Calculated properties

| compound | space group | system | functional | remark | result |
|---|---|---|---|---|---|
| interstitial H near the interface of nitrided SiO2 on 4H-SiC(11-20) | - | 5.3 Å into the 4H-SiC from interface 2, bonded to 1 C + 1 Si at charge +1, bonded to 4 Si at charge -1, Fermi level at the VBM of 4H-SiC, against H2 molecules | HISS | one site in one model; its depth differs with its charge; not checked against measurements | E$_f$ (q = -1) 4.67 eV |
| Al$_{0.75}$Sc$_{0.25}$N (wurtzite), Gd content 8.33% of cation sites | - | zero stress, single Al$_{32}$Sc$_{12}$Gd$_4$N$_{48}$ SQS, homogeneous polarization switching via the nonpolar h-BN-like phase | r2SCAN+rVV10 | not checked against measurements | switching barrier E$_b$ 141.3 meV per formula unit; energy of the polarization-reversed state with respect to the starting state, for a fixed dopant arrangement 15.9 meV per formula unit |
| amorphous SiO2 with 4.1 OH per nm² | - | reaction O-H* + BCl3 → O-BCl2* + HCl (first ligand exchange), 1.45 nm² cell | r2SCAN+rVV10 | this method missed its lab check on barriers; one patch of a glass that a learned potential made | E$_a$ (relative to the adsorbed state) 0.30 eV; transition state energy with respect to the isolated reactants -0.54 eV; E$_b$,rev from an intermediate state 0.32 eV; overall energy barrier including desorption (largest rise from any state to a later one) 0.40 eV |
| amorphous In-Ga-Zn oxide (In:Ga:Zn = 4:2:3) | - | O atom (bonded to 1 In and 2 Ga; 2.94 Å from the defect) at an O vacancy holding one H (charge -1; as H on metal; the missing O was bonded to 2 In and 2 Zn; nearest metals In at 2.1 Å, Zn at 2.2 Å, Zn at 2.3 Å, In at 2.4 Å and In at 2.8 Å) | r2SCAN | such values missed their lab check; a learned potential made the glass; it may ionize in a larger cell; metals trap two of the electrons, and in HSE06 such forms are almost never as stable as charge +1 | NQCC C_Q for ¹⁷O 6.14 MHz; quadrupolar asymmetry parameter η$_Q$ 0.55 |
| Pt(CH₂CHCH₂)₂ + AlCl₃ → Pt(CH₂CHCH₂)Cl + Al(CH₂CHCH₂)Cl₂ (gas-phase ligand exchange) | - | - | PBE0-D3(BJ)//ωB97X-D3(BJ) | not checked against measurements | TS enthalpy at 298 K relative to separated reactants (singlet pathway, step 1 of 2) -41.8 kJ mol⁻¹ |
| BaSnO$_3$ crystallized in a perovskite lattice | - | (110) film at -2% biaxial strain, space group Imma, pseudocubic axes a ≤ b, single domain at 0 K and fixed strain | PBEsol | not checked against measurements; functionals give different space groups | effective out-of-plane k value over ±1 MV/cm 19.3; out-of-plane induced polarization at 1 MV/cm 1.62 μC/cm²; out-of-plane W$_{st}$ at 1 MV/cm 0.80 J/cm³ |
| amorphous WO3 with 4.1 OH per nm² (a model of tungsten's native oxide) | - | reaction O-H* + Ru(EtCp)2 → O-Ru(EtCp)* + EtCpH (Ru(EtCp)2 = bis(ethylcyclopentadienyl)ruthenium) at a full inhibitor layer of acetic acid (bound by AcOH + OH* → C2H3O2* + H2O; 3.4 per nm²), less one molecule per cell,, 1.46 nm² cell | optB88-vdW//r2SCAN+rVV10 | not checked against measurements; one patch of a glass that a learned potential made; the separated products may be too high | reaction energy between isolated reactants and isolated products 0.79 eV |
| pair of neutral Te and Xe atoms in vacuum | - | lowest state identified, spin-unrestricted SCF | scalar-relativistic r2SCAN | - | expectation value of S² at a separation of 0.8 Å 6.01; expectation value of S² at a separation of 0.9 Å 1.01; expectation value of S² at a separation of 1 Å 0.00; expectation value of S² at a separation of 1.1 Å 0.00; expectation value of S² at a separation of 1.2 Å 0.00; expectation value of S² at a separation of 1.3 Å 0.00 |
| atomic Si on the ferromagnetic Co(0001) surface | - | Si at 2.1 at./nm², strongest binding site | rev-vdW-DF2 | - | Si local vibrational mode (LVM) frequency, lowest of three, host frozen 155 cm⁻¹; wavenumber ν̃ of the second highest of three localised silicon vibrations in a static lattice 158 cm⁻¹; highest of the three vibrational frequencies of Si (host atoms fixed) 319 cm⁻¹ |
| an In dangling bond (backed by two As and one O) near the interface of Al2O3 on In-terminated InAs(001) | - | 0.7 Å into the InAs from interface 2, the lower cation-terminated (001) face of InAs against Al2O3, total charge 0, reaction: In• + H2 → In-H + H | LC-ωPBE | one path at one site in one model; the released atom ends up bonded, not free; not checked against measurements | transition-state energy relative to the isolated neutral dangling bond and gas-phase H$_2$ 2.01 eV; final-state energy, E$_{FS}$, with the bare neutral dangling bond and H$_2$ in the gas phase as the energy zero 1.91 eV; E(separated products) − E(separated reactants) 1.73 eV |
| bare Cu(111) surface | - | bis(ethylcyclopentadienyl)ruthenium adsorbed on a full inhibitor layer of butylamine (bound by BuNH2 → C4H10N* + ½ H2; 6.1 per nm²), lateral cell area: 1.48 nm² | r2SCAN+rVV10 | not checked against measurements | energy change on adsorption of the intact molecule (negative if bound) -0.41 eV |
| gas-phase reaction Ir(MeCp)(chd) → IrH(chd) + cyclo[C(CH2)CHCHCHCH] | - | chd: 1,3-cyclohexadiene | optB88-vdW//PBE0-D3(BJ) | the same calculation in ωB97M-V missed its lab check on main-group barriers; the saddle lies below the separated products; a bond opens before this saddle, over an unknown barrier | enthalpy of activation at 298 K for a single step 163.4 kJ mol⁻¹ |
| a shorted capacitor of wurtzite AlN (0001) between RhAl(110) electrodes | - | 8 cation planes thick, CsCl-type RhAl strained to fit the film, abrupt single-domain model, at the interface that the polarization points toward | r2SCAN+rVV10 | not checked against measurements; the electrode is strained by up to 6.4% | distance between the film's outermost cation plane and the first electrode plane 2.49 Å; buckling of the first electrode layer 0.19 Å; areal Bader charge density of the nearer half of the electrode -4.52 e/nm²; average Bader charge per N atom in the film's outermost N layer -2.40 e; maximum vertical offset Δz of the film's N from its outermost cations (positive toward the electrode) -0.56 Å |
| cubic indium phosphide (InP) | F-43m, #216 | substitutional Te on the P sublattice at an anti-phase boundary on (110), after in-plane rigid-body translation from the ideal configuration, in the +1 charge state | r2SCAN | - | Q$_{Bader}$(Te), site nearest the fault plane -0.34 e; d$_{NN}$(Te), site closest to fault plane 2.506 Å; Bader charge of Te far from the fault -0.68 e; distance between Te and its closest neighboring atom, far from the fault 2.852 Å |
| first intermediate in the aqueous cleavage of the Si-N bond of Si(NH2)F2-NH2 (a cluster model of silicon nitride) by water | - | 3 further explicit waters, in pure water, associative path; at this point: adduct | ωB97M-V/SMD//B3LYP-D4 | - | Si-N WBO (bond to leaving group) 0.78; intrinsic atomic orbital (IAO) charge on the Si center 1.90 e; IAO charge on the leaving N -1.02 e; Wiberg bond index (WBI) for the new Si-O bond 0.34 |
| low-density amorphous InGaZnO$_4$ (5.53 g/cm³) | - | Zn atom (bonded to 4 O; 2.50 Å from the defect) at interstitial H (charge -1; as a hydroxyl; nearest metals Zn at 2.5 Å, Zn at 2.5 Å, In at 2.6 Å, Ga at 2.7 Å and Ga at 2.9 Å) | LAK on r2SCAN geometries | such values missed their lab check; a learned potential made the glass; metals trap two of the electrons, and in HSE06 such forms are almost never as stable as charge +1 | ⁶⁷Zn quadrupolar coupling constant C_Q -14.8 MHz |
| unsupported (101) nanosheet comprising 8 cationic layers of orthorhombic Pca21-Hf$_{0.5}$Zr$_{0.5}$O$_2$ | - | P$_s$ along c, interleaved Hf and Zr atomic layers, each surface carrying 1 H$_2$O and the positive one donating 1 H⁺ to the negative one, counts per 37 Å² cell | PBEsol on r2SCAN+rVV10 geometries | not checked against measurements | surface energy (mean of both faces, relative to the crystal and free H2O at 0 K) 0.83 J/m^2; total energy referenced to the bulk monoclinic (P21/c) crystal and isolated H$_2$O molecules at T = 0 K 292.5 meV per cation; relative energy of the parent bulk polymorph, referenced to bulk monoclinic P21/c 55.2 meV per cation; energy change per cell on H$_2$O uptake, relative to the bare film (negative if favourable) -4.619 eV |
| Al3Sc | Pm-3m | Ar on Sc's site | RPBE | not checked against measurements | E$_f$ − E$_f$,min for Ar sites, Al-rich limit bounded by zero native defect formation energy 0.00 eV; E$_f$ − E$_f$,min for Ar sites, Sc-rich limit bounded by zero native defect formation energy 1.25 eV; formation energy relative to the most stable Ar site, at the midpoint of the chemical potential range 0.00 eV |
| β-Si3N4(0001) with 6.0 NH2 and 6.0 NH per nm² | - | Zr atom (in Cl3Zr; bonded to 3 Cl, and to 4 N of the surface) of the adsorbed product of the step N-H* + ZrCl4 → N-ZrCl3* + HCl, coverage 0.67 per nm² | r2SCAN ΔSCF on r2SCAN+rVV10 geometries | its lab check passed, but had no case like this; its calibration, in a metal, may not carry over; the product may have lower forms; less sure, as electrons probably drifted into a level that the hole pulls down; less sure for a transition metal in a compound | Zr 3d5/2 XPS binding energy referred to the vacuum level of the surface before adsorption and calibrated to a single measured peak 185.41 eV |
| Si-terminated CoSi$_2$(111) slab with Ta substituted at one Si site 4.5 Å below the surface | - | - | RPBE on rescaled rev-vdW-DF2 geometries | the same calculation in rev-vdW-DF2 missed its lab check on pure metals; the thin clean slab is slightly more stable with its upper planes slid | substitution energy E$_{sub}$ (Ta on the Si site, elemental solid reference states) 0.52 eV; E$_{seg}$ (vs. equivalent site 6.1 Å deep, negative when this site is preferred) 0.03 eV |
| aqueous-phase reaction HNO$_3$ = NO$_3$⁻ + H⁺ | - | ligand, in any protonation state: nitrate | PBE0-D3(BJ)/SMD//B3LYP-D4 with 12 explicit outer waters | the method's mean absolute error on like measurements is 1.6 log units; a structure keeps a stray imaginary mode; a species often fell apart among outer waters | pK_a at 25 °C -3.4 |
| gas-phase dissociation TaCl4(NMe2) → TaCl4 + NMe2 | - | - | PBE0-D3(BJ)//ωB97X-D3(BJ) | not checked against measurements | energy required to break the bond at T = 0 K 3.16 eV |
| (0001) facet of LaF$_3$ | - | reaction La* + F* + SiCl4(g) → LaCl* + SiFCl3(g) at a top La atom (originally bonded to 9 F), lateral cell area of 1.33 nm² | r2SCAN+rVV10 | not checked against measurements | energy change on ligand uptake -0.70 eV |
| amorphous ternary oxide containing indium and gallium in a mole ratio of 3 to 1 | - | O atom (bonded to 2 In and 1 Ga; 3.67 Å from the defect) at an O vacancy (charge 0; the missing O was bonded to 4 In; nearest metals In at 1.8 Å, In at 2.2 Å, In at 2.3 Å, In at 2.4 Å and Ga at 3.6 Å) | LAK on r2SCAN geometries | such values missed their lab check; a learned potential made the glass | NQCC C_Q for ¹⁷O 5.62 MHz |